Calculated properties

the gas-phase dissociation BHF⁺ → BH⁺ + F by ωB97M-V//ωB97X-D3(BJ) (remark: not checked against measurements) → dissociation energy at 0 K 8.20 eV
HgPd5P (space group No. 123), r2SCAN lattice parameters and atomic positions by PBEsol + Boltzmann transport with a constant mean free path (remark: not checked against measurements) → relative resistivity change in a transverse magnetic field (orbital effect, averaged over three axes, B times mean free path of 100 T nm) 1.4 %, relative resistivity change in a transverse magnetic field (orbital effect, averaged over three axes, B times mean free path of 1000 T nm) 43 %, three-axis-averaged longitudinal orbital magnetoresistance at Bλ = 100 T·nm 0.68 %, three-axis-averaged longitudinal orbital magnetoresistance at Bλ = 1000 T·nm 18 %
sinoite (Si2N2O), F atom occupying an O lattice site (F_{O}), ground-state structure at each charge state q by DFT-r2SCAN (remark: not checked against measurements) → min eig(P_ij), elastic dipole tensor, q = -1, E_F − E_VBM = 0 (positive for expansion) -9.5 eV, elastic dipole P_mid (intermediate eigenvalue, positive for outward expansion of the crystal), charge -1, E_F = VBM -0.8 eV, P_1 in the -1 charge state for E_F = E_v (elastic dipole principal values ordered P_1 ≥ P_2 ≥ P_3, positive for dilatation of the crystal) 2.4 eV
Si(100)-(2×1), with one Cl on each dimer atom, etch step (*Si)SiCl3 → *SiCl + SiCl2(g) (SiCl2 leaving; once the site has reacted with 2 Cl2), 1.18 nm² cell by r2SCAN+rVV10 (remark: includes the strain of a crowded layer) → ΔZPE‡ -0.03 eV, ΔZPE for the step to the separated products -0.06 eV
Ti_Se defect in a free-standing 2H-MoSe2 monolayer by dielectric-dependent range-separated hybrid r2SCAN → q at E_F = E_VBM + E_g/2 0.00 e, highest accessible stable charge state q 1 e, minimum stable defect charge q_min -1 e
rutile TiO2 with 2 Al for Ti and 1 Mo for Ti in 8 formula units, lowest arrangement found, stress-free, space group Imm2, the ideal rutile cell's axes a ≤ b by PBEsol on r2SCAN+rVV10 geometries (remark: this method missed its lab check) → electronic contribution to the permittivity along a 6.04, ε^∞_bb 6.04, clamped-ion dielectric constant in the c direction 6.88
t-HfO2:Ca (P42/nmc) with 3.12% Ca on the cation sublattice and 1.56% charge-compensating V_O on the O sublattice, epitaxially strained to the (111) plane of the polar phase at +3% biaxial strain, in its own lowest-energy orientation, single Hf31CaO63 SQS by HSE06 on r2SCAN+rVV10 geometries (remark: the same calculation in r2SCAN+rVV10 missed its lab check; the tetragonal cell is distorted, and is tetragonal only on average) → energy referenced to the polar Pca21 film 18.4 meV per formula unit
solid Al(C11H24N3)3 (C11H24N3 has SMILES CCN(CC)C(=NC(C)C)[N-]C(C)C), molecular crystal, space group C2/c, 2 formula units per primitive cell, hypothetical packing copied from the In analogue by PBE0-D4//rev-vdW-DF2 (remark: the same calculation in rev-vdW-DF2 missed its lab check on differences between like compounds) → sublimation energy at 0 K without ZPE 126.7 kJ/mol, ΔH_subl at 298 K (est., static energy less 2RT) 121.8 kJ/mol, D4 vdW part of the vibrationless sublimation energy 165.4 kJ/mol
acac adsorbed on Si-terminated CoSi2(111), acac: acetylacetonate by rev-vdW-DF2 → net charge of the adsorbed species by Bader analysis -1.02 e, work-function difference between the surface with and without the adsorbate, one adsorbate per 1.12 nm² -1.29 eV, highest harmonic vibrational frequency of the adsorbate 3108 cm^-1
intrinsic stacking fault (ISF) on the (111) plane of random zincblende Cd0.5Hg0.5Te, no solute enrichment or depletion by DFT-r2SCAN → out-of-plane expansion at the fault 0.021 Å
CO on Ir(111) with 3.9 preadsorbed CH per nm², A = 1.03 nm² by rev-vdW-DF2 → nearest surface Ir distance from adsorbate C 1.84 Å, C–O bond length in the adsorbate 1.16 Å
AlN(0001) slab with three F adatoms per four first-layer Al atoms, surface Al atom (bonded to 3 N, and to Cl of the adsorbate; 1.7 Å below the adsorbate-free surface's top heavy atom) beside reacted AlMe2Cl (split into C2H6Al (on Al and F) and Cl (on Al)), adsorbed at a surface density of 1.00 × 10¹⁴ per cm² by HSE06 ΔSCF on r2SCAN+rVV10 geometries (remark: its lab check passed, but had no case like this; the slab has an unscreened polarization field; the slab's own field lowers the top's lines by roughly 0.55 eV against the substrate's; its calibration, in a metal, may not carry over; other products may be lower) → Al 2p3/2 core-electron binding energy (CEBE) from the adsorbate-free substrate's vacuum level on a scale anchored to one measured line 79.93 eV
β-Si3N4 (space group No. 176), B atom occupying a Si lattice site neighboring a B atom occupying a Si lattice site (B_{Si}–B_{Si}), charge -1, spin 1/2, about Cs symmetry, nucleus: N with 1 B at 1.59 Å and 2 Si at 1.73 Å, 2.65 Å from the atom with the most spin, mean of 2 alike by PBEsol on HSE06 geometries → isotropic hyperfine parameter A_iso of ¹⁴N 2.51 MHz, b(¹⁴N) in A∥ = a + 2b 1.44 MHz, ¹⁴N NQCC -2.41 MHz, net spin within the atom's Voronoi cell 0.025 electrons
sapphire (Al2O3), interstitial H atom neighboring an O-site vacancy (H_{i}–V_{O}), charge -3, C1 symmetry, atom: the defect's H, with 2 Al as neighbours by DFT-r2SCAN → largest principal self-force constant with all other atoms frozen 13.9 eV/Å², middle eigenvalue of the on-site force-constant matrix with all other atoms held fixed 8.28 eV/Å², on-site force constant along the softest direction (all other atoms fixed) 3.40 eV/Å², decrease in harmonic zero-point energy on replacing hydrogen with deuterium 78 meV
wurtzite GaN (space group P63mc), Re on Ga's site by DFT-r2SCAN → minimum Re–N interatomic distance in charge state +4 1.83 Å, off-center displacement of Re (charge state +4) 0.04 Å, minimum Re–N interatomic distance in charge state +3 1.89 Å, off-center displacement of Re (charge state +3) 0.05 Å, minimum Re–N interatomic distance in charge state +2 1.94 Å, off-center displacement of Re (charge state +2) 0.06 Å
InGaZnO4 (amorphous, low density, 5.24 g/cm³), O atom (neighbours Zn at 1.93 Å (which has 3 O), Zn at 1.94 Å (4 O), Zn at 2.01 Å (4 O), In at 2.26 Å (6 O); 3.41 Å from the defect) at an O vacancy holding one H (charge -1; as H on metal; the missing O was bonded to 2 Ga and 1 Zn; nearest metals Ga at 1.8 Å, Ga at 1.9 Å, Zn at 2.4 Å, Zn at 3.1 Å and Zn at 3.3 Å) by HSE06 ΔSCF on r2SCAN geometries (remark: not checked against measurements; a learned potential made the glass; metals trap two of the electrons, and in HSE06 such forms are almost never as stable as charge +1; without the cell's charged background, about 0.2 eV higher per unit of positive charge) → O 1s XPS binding energy shift vs. the mean over O atoms in the defect-free film 0.20 eV